compound & symmetry & case & theory & remark & result \\
\hline
monoclinic hafnium oxide & P21/c & C_Hf defect, neutral, C relaxed off the site, like an interstitial beside a vacancy & HSE & - & interatomic distance from C to each of its 2 nearest O among the neighbours of C and of its original site 1.27 Å; C–O stretching force constant for the 2 nearest O atoms among the neighbors of C and of its initial site 40.3 eV/Å²; d(C–O) for the 3rd closest O neighboring C or its starting site 1.30 Å; C–O bond-stretching force constant (3rd closest O atom among the neighbours of C and of its original site) 31.6 eV/Å²; 4th shortest C···O contact distance among O atoms adjacent to C or to its initial position 2.54 Å; C–O bond-stretching force constant (4th closest O atom among the neighbours of C and of its original site) -0.4 eV/Å² \\
an intermediate of the gas-phase ligand exchange TiF4 + Al(CH3)3 → Ti(CH3)F3 + Al(CH3)2F & - & singlet, with both the old and the new bonds & PBE0-D3(BJ)//ωB97X-D3(BJ) & not checked against measurements & enthalpy change from the free reactants at 298 K -59.2 kJ/mol \\
single Y atom on free-standing monolayer 1H-MoS2 with a V_MoS6 vacancy complex (one Mo and its six S neighbours missing) & - & - & r2SCAN+rVV10 & this method missed its lab check; the empty opening is metastable & depth of the deepest binding site below the free-atom energy (positive if bound) 8.07 eV; transition-state energy for penetration relative to the free atom -7.15 eV; energy change on moving one Y atom from the bulk to its most stable site -3.73 eV; energy at the through-sheet saddle point with respect to bulk yttrium -2.82 eV; lowest-energy-site energy with respect to an adatom on the pristine monolayer -5.43 eV; energy relative to an adatom on the pristine sheet at the transition state for passing through -4.51 eV \\
methylated amorphous SiO2 (a model of SiOCH), with 2.8 Si-CH3 and 1.4 OH per nm² & - & HfI4 adsorbed, 1.45 nm² cell & ωB97M-V//r2SCAN+rVV10 & not checked against measurements; one patch of a glass that a learned potential made; the slab may have a lower form & adsorption energy for molecular (undissociated) adsorption, negative if favorable -1.15 eV \\
bare amorphous InGaZnO4 & - & surface O atom (bonded to Ga, and to C of the adsorbate; 0.3 Å above the adsorbate-free surface's top heavy atom) beside intact adsorbed C2H4, coverage 0.86 per nm² & r2SCAN ΔSCF on r2SCAN+rVV10 geometries & its lab check passed, but had no case like this; one small patch, and a learned potential made the glass; a bond of the surface opens & E_B(O 1s) (adsorbate-free surface E_vac = 0, calibrated to one experimental line) 536.51 eV; oxygen 1s core-electron binding energy shift (ΔCEBE) from the same level in the substrate 0.47 eV; initial-state O 1s chemical shift referenced to the substrate signal -0.58 eV; final-state (screening) contribution to the O 1s binding energy shift from the substrate line 1.05 eV \\
α-PbO2-type TiO2 with 2 Sc for Ti and 2 F for O in 8 formula units & - & lowest arrangement found, stress-free, space group P-1 & r2SCAN+rVV10 & not checked against measurements; the α-PbO2-type cell's phonons weren't tested & mean titanium–ligand distance 1.929 Å; effective coordination number (ECN) of titanium 5.4; mean scandium–ligand distance 2.092 Å; effective coordination number (ECN) of scandium 5.9 \\
tetragonal Pt3Al & P4/mbm & r2SCAN structure & r2SCAN+SOC + Boltzmann transport with a constant mean free path & not checked against measurements & three-axis-averaged transverse orbital Δρ/ρ(0) at Bℓ = 100 T nm (ℓ the mean free path) 1.9 %; three-axis-averaged transverse orbital Δρ/ρ(0) at Bℓ = 1000 T nm (ℓ the mean free path) 52 %; longitudinal orbital MR (three-axis average, field × mean free path = 100 T nm) 0.74 %; longitudinal orbital MR (three-axis average, field × mean free path = 1000 T nm) 16 % \\
clean platinum (111) surface & - & reaction Ru(chd)(CO)3 → C9H7O3Ru* + H* (by C-H scission; Ru(chd)(CO)3 = tricarbonyl(1,3-cyclohexadiene)ruthenium), 1.07 nm² cell, gas at 10 Pa & transition-state theory on optB88-vdW//r2SCAN+rVV10 & r2SCAN+rVV10 missed its lab check on sticking probabilities; assumes that the H is carried off; its electronic state is in doubt; other bonds change too; the adsorbed molecule has a nearly broken bond; with estimated vibrations & log10 of net reaction events per site per second at 150 °C, disregarding competing reactions 4.2; log10 of net reaction events per site per second at 250 °C, disregarding competing reactions 4.1; log10 of net reaction events per site per second at 350 °C, disregarding competing reactions 4.1; log10 of net reaction events per site per second at 450 °C, disregarding competing reactions 4.1 \\
face-centered cubic rhodium & - & Pt_Rh–V_Rh complex, in the lowest form on its migration path & r²SCAN & a rival form or path lies close; the same calculation in PBEsol missed its lab check & lowest principal value of the force dipole tensor (positive when it dilates the crystal) -6.2 eV; middle principal value of the elastic dipole tensor P_ij (positive = expands the crystal) -6.2 eV; largest principal value of the elastic dipole tensor (positive for lattice expansion) -6.0 eV \\
pseudomorphic Re on Rh(110) & - & 1 monolayer & r2SCAN+rVV10 & the slab's magnetism may be an artefact & work function 4.46 eV; shortest distance between the first layer and substrate Rh atoms 2.53 Å; first-layer Bader charge per atom 0.32 e; absolute Hirshfeld spin moment per atom of the top layer 0.00 Bohr magnetons; top-layer ε_d relative to E_F -1.09 eV \\
CH2C(ads) → CHC(ads) + H(ads) on the Ru(10-15) surface & - & - & RPBE//rev-vdW-DF2 & - & reaction barrier measured from the adsorbed reactant 0.29 eV \\
isolated neutral Be–Ti atom pair & - & lowest electronic state found, relative to the separate atoms & scalar-relativistic ωB97M-V & not checked against measurements & interaction energy ΔE_int at 0.3 Å 876.8 eV; interaction energy ΔE_int at 0.35 Å 603.3 eV; interaction energy ΔE_int at 0.4 Å 430.3 eV; interaction energy ΔE_int at 0.45 Å 317.5 eV; interaction energy ΔE_int at 0.5 Å 241.1 eV; interaction energy ΔE_int at 0.6 Å 146.4 eV \\